Simulation summary

Crystal & Case & Functional & Remark & Electric quadrupole coupling constant C_Q of the O-17 nucleus [MHz] & EFG tensor asymmetry \\
\hline
amorphous InGaZnO4 (cooled at 270 K/ps) & O atom (bonded to 1 In, 1 Ga and 1 Zn; 3.36 Å from the defect) at interstitial H (charge -1; as a hydroxyl; nearest metals Zn at 2.1 Å, Ga at 2.3 Å, Ga at 2.5 Å, In at 2.9 Å and In at 3.2 Å) & r²SCAN & such values missed their lab check; a learned potential made the glass; metals trap two of the electrons, and in HSE06 such forms are almost never as stable as charge +1; includes a lasting rearrangement of the glass & 3.89 & 0.66 \\